Calculated properties

HSE06 run on V_O with 2 N substituting for 2 adjacent O, near the amorphous Al2O3/amorphous InGa3Zn2O8 interface, distance from interface 1 into the amorphous InGa3Zn2O8: 0.3 Å (remark: one site in one model; includes a wider rearrangement of the stack; this method missed its lab check) finished: transition level above valence band of amorphous InGa3Zn2O8 (+3/0) = 2.09 eV